Calculated properties

crystal	case	functional	remark	ΔΦ<sub>Bn</sub> (top interface, vs. stoichiometric interface) [eV]
ferroelectric Pca2_1 Hf<sub>0.5</sub>Zr<sub>0.5</sub>O<sub>2</sub>(001) film sandwiched between Ti-terminated TiN(111) electrodes under short-circuit conditions	8 cation planes thick, ordered alloy, rock-salt TiN strained to fit the film, single domain, polarization counted from cubic fluorite, with Ga in place of all the outermost cations and 1/2 O removed for each outermost cation at its top interface, polarized toward the top interface	PBEsol on r²SCAN+rVV10 geometries	not checked against measurements; an interface reacted; the reference film became distorted at an interface	1.09
ferroelectric orthorhombic (Pca2_1) Hf<sub>0.5</sub>Zr<sub>0.5</sub>O<sub>2</sub>(111) sandwiched between short-circuited Pt(111) electrodes	6 cation planes thick, ordered alloy, fcc Pt strained to fit the film, abrupt single-domain model, polarization counted from cubic fluorite, with W in place of all the outermost cations and 1 O added for each outermost cation at its top interface, polarized toward the top interface	r²SCAN+rVV10	not checked against measurements; an electrode reconstructed; the film became distorted at an interface; an electrode reconstructed in the reference capacitor	-0.59